Compound & Symmetry & System & Functional & Calculated E$_g$ (direct) [eV] \\
\hline
arsenic telluride & - & nanosheet & HSE06@PBE & 1.535 \\
ordered ZnS$_{0.5}$Se$_{0.5}$ & Cm & +3.6% shear strain between [001] and [010] & HSE06@PBE & 2.722 \\
Ga3Sc2AlPN5 & P3 & +4.5% biaxial strain in the (11-20) plane, other dimensions held & LDA & 1.913 \\
SnGe7S2Se6 & Pm & +1.6% biaxial strain in the (001) plane, other dimensions held & PBEsol & 0.827 \\
half-Heusler titanium cobalt antimonide & F$\bar{4}$3m & at 6 GPa & r²SCAN & 2.024 \\
BiScO3 & R3c & - & LDA & 3.029 \\
GeSb2Te4 & - & sheet & HSE06 & 0.722 \\
Mg3STe2 & I-4m2 & - & B3LYP & 3.326 \\